First-principles data

[r2SCAN+rVV10] La4AuSe2S in P2/m: formation energy per atom = -1.93 eV/atom
[DFT-r2SCAN] AuHfPt₂ in P4/mmm, no. 123: electronic density of states N(E_F) with SO coupling = 0.26 per eV per atom
[DFT-r2SCAN] CTi₂ZnZr in P4/mmm, no. 123: volume scaling exponent of the magnetic moment = 6.12, modulus of hydrostatic compression = 148 GPa
[r2SCAN+rVV10] EuGdAuTe3 in P21/m: DOS at E_F = 0.17 per eV per atom
[DFT-r2SCAN] AlPtTm in Pnma, no. 62: interband ε_2 at 3 eV = 13, interband ε_2 at 5 eV = 6.7
[r2SCAN+rVV10] KAgPu2Cl8 in P2/m: minimum Pu–Cl interatomic distance = 2.66 Å, minimum Ag–Cl interatomic distance = 2.68 Å, minimum K–Cl interatomic distance = 3.00 Å
[DFT-r2SCAN] Ac₂LiNbO₆ in P2₁/c, no. 14: EFG V_zz (Nb) = 1.08 ×10²¹ V/m², Nb quadrupolar asymmetry parameter η_Q = 0.97, magnitude of the Nb quadrupole coupling constant = 8.33 MHz, highest pure quadrupole resonance frequency of niobium = 1.28 MHz
[DFT-r2SCAN] monticellite (CaMgO₄Si): elastic constant C44 = 63.9 GPa, elastic constant C55 = 63.5 GPa, elastic constant C66 = 52.1 GPa
[r2SCAN+rVV10] C₁₄H₁₀Cl₂N₂ in P2₁/c, no. 14: average Bader volume of C = 10.2 Å3, average Bader volume of H = 6.3 Å3, average Bader volume of N = 15.0 Å3, average Bader volume of Cl = 30.2 Å3
[DFT-r2SCAN] Au₄Ca₅Zn in P4/mmm, no. 123: unscreened Drude plasma frequency ħω_p = 6.26 eV, smallest principal Drude plasma energy ħω_p = 6.04 eV, ħω of the lowest plasmon = 10.88 eV, −ε_1/ε_2 at 633 nm = 1.6, opaque-surface solar absorptance α_sol = 29 %, visible light transmittance of a 10 nm film = 61 %
[DFT-r2SCAN] La2NiRh in Amm2: interband ε_2 at 3 eV = 16, interband ε_2 at 5 eV = 6.5
[DFT-r2SCAN] TiNi2ZnAl4 in I4/mmm: real permittivity ε′ at 633 nm = 4.1, imaginary dielectric function ε_2(633 nm) = 19